Simulation summary

Within optB88-vdW, AsMnV (P4/nmm) (remark: doubtful: it includes the strain energy of another functional's geometry) is found to have a formation energy of -0.2 eV per atom.
Within HSE06, Al₅MoNbTi (P4/mmm) is found to have a formation energy of -0.3 eV per atom.
Within HSE06, Au₄Bi₄SiSn (Pm) is found to have a formation energy of 0.1 eV per atom.
Within r2SCAN, Zr4C5 (I4/m) is found to have a formation energy of -0.2 eV per atom.